Calculated properties

At the HSE06 hybrid DFT level, Br_i migration in InGaZnO4 (IGZO) in P2/m, no. 10 (with its cations ordered, path: the lowest for long-range travel along one line, charge +1) (remark: not checked against measurements) shows an Em of 1.21 eV.